{"formula": "(112̄0)-oriented rhombohedral magnesium tin nitride surface", "sg": "R3m", "case": "5.1 Å film", "xc": "DFT (PBEsol)", "electron affinity [eV]": 4.80}